Simulation summary

When Mg2Si2PSbAs2 (space group C2) (+1.5% biaxial strain in the (001) plane) is calculated with r2SCAN meta-GGA, the energy relative to the unstrained cell is 3.767 meV/atom and the mean in-plane stress, positive in tension is 1.644 GPa.
We ran PET-MAD-S 1.6 (machine-learned potential) on Cl5Fr2OW (space group I4mm) (+3% biaxial strain in the (001) plane, other dimensions held) and found that its energy relative to the unstrained cell is 4.412 meV/atom and its mean in-plane stress, positive in tension is 0.733 GPa.
We ran DFT (PBEsol) on ZnSiN2 (space group P3m1) (+0.75% uniaxial strain along [11-20]) and found that its energy relative to the unstrained cell is 0.391 meV/atom and its uniaxial stress, positive in tension is 1.931 GPa.
When cooperite (platinum(II) sulfide) (-1.5% biaxial strain in the (100) plane) is calculated with PET-MAD-S 1.6 (machine-learned potential), the energy relative to the unstrained cell is 7.275 meV/atom and the mean in-plane stress, positive in tension is -4.362 GPa.
We ran MACE-MPA-0+D3(BJ) (machine-learned potential) on palladium tetrafluoride (PdF4) (space group Fdd2) (+1.6% biaxial strain in the (001) plane) and found that its energy relative to the unstrained cell is 1.665 meV/atom and its mean in-plane stress, positive in tension is 1.236 GPa.
When rhombohedral Al4C3 (space group R-3m) (+2.25% shear strain between [1-100] and [0001]) is calculated with DFT (PBEsol), the energy relative to the unstrained cell is 1.914 meV/atom and the shear stress is 2.382 GPa.
When rock salt cadmium sulfide (space group Fm-3m) (+1% biaxial strain in the (110) plane) is calculated with DFT-LDA, the energy relative to the unstrained cell is 1.598 meV/atom and the mean in-plane stress, positive in tension is 1.351 GPa.
We ran PET-OMat-S (machine-learned potential) on GePtV (space group P2_1/m) (+4.5% biaxial strain in the (100) plane) and found that its energy relative to the unstrained cell is 34.02 meV/atom and its mean in-plane stress, positive in tension is 7.151 GPa.
We ran r2SCAN+D3(BJ) on magnesium telluride (MgTe) (space group R-3m) (+1% uniaxial strain along [11-20]) and found that its energy relative to the unstrained cell is 0.358 meV/atom and its uniaxial stress, positive in tension is 0.348 GPa.
When FrI2K (space group R-3m) (+1.5% biaxial strain in the (0001) plane) is calculated with DFT (PBEsol), the energy relative to the unstrained cell is 0.813 meV/atom and the mean in-plane stress, positive in tension is 0.169 GPa.
We ran DFT (PBEsol) on wurtzite indium antimonide (space group P6_3mc) (+1.8% shear strain between [1-100] and [0001]) and found that its energy relative to the unstrained cell is 0.560 meV/atom and its shear stress is 0.288 GPa.
When lanthanum yttrium oxide (LaYO3) (space group P3m1) (-2.25% biaxial strain in the (0001) plane, other dimensions held) is calculated with r2SCAN meta-GGA, the energy relative to the unstrained cell is 19.09 meV/atom and the mean in-plane stress, positive in tension is -9.190 GPa.
We ran r2SCAN+SOC on AgAuSn8 (space group C222) (+1% biaxial strain in the (100) plane) (remark: doubtful) and found that its energy relative to the unstrained cell is 1.414 meV/atom.
When cadmium telluride (CdTe) (-1% biaxial strain in the (110) plane) is calculated with DFT (PBEsol), the energy relative to the unstrained cell is 1.404 meV/atom and the mean in-plane stress, positive in tension is -0.658 GPa.
We ran PET-OMAD-S (machine-learned potential) on Al5As3InP3 (space group P3m1) (-1% biaxial strain in the (0001) plane) and found that its energy relative to the unstrained cell is 2.175 meV/atom and its mean in-plane stress, positive in tension is -1.571 GPa.
When spinel ZnGa2O4 (space group Fd-3m) (-0.5% uniaxial strain along [111]) is calculated with PET-OMat-S (machine-learned potential), the energy relative to the unstrained cell is 0.215 meV/atom and the uniaxial stress, positive in tension is -1.273 GPa.